Q: What does LDA give for In₃P₂As [I4̄m2] (remark: doubtful: the gap is so narrow that the bands may be inverted)?
A: The electron effective mass is 0.02 m_e.

Task: estimate the GGA-PBEsol result for Pb₃SnSeTe₃ [P4/mmm] (uniaxial strain ∥ [110]: -0.5%).
Answer: strain energy per atom 0.390 meV per atom and uniaxial tensile stress (negative in compression) -0.691 GPa

Q: What does GGA-PBEsol give for B₅AlSb₆ [P3m1]?
A: The lowest zone-center optical phonon frequency (negative if imaginary) is 37.11 cm⁻¹.

Task: estimate the GW (G0W0@PBEsol) result for Cs₂AlGaS₄ [C2] (+2.4% (001) biaxial strain).
Answer: computed lowest direct bandgap 4.889 eV

Task: estimate the GGA-PBEsol result for MoGeSi [I4mm] (-1.5% (001) biaxial strain).
Answer: computed VBM–CBM gap 0.00 eV

Q: What does GGA-PBE give for TaCrMoC3 [P3m1]?
A: The N(E) within ~0.2 eV of E_F is 0.463 states/eV per atom, the degree of spin polarisation around E_F is 0.37 % and the maximum site-projected spin moment is 1.571 μB.

Q: What does revPBE give for InBSb₂ [P3m1]?
A: The N(E) within ~0.2 eV of E_F is 0.262 states/eV per atom and the average band velocity magnitude at E_F is 3.959 10⁵ m/s.

Task: estimate the r²SCAN result for TaNb [Cmmm].
Answer: N(E) within ~0.2 eV of E_F 1.341 states/eV per atom and average band velocity magnitude at E_F 5.548 10⁵ m/s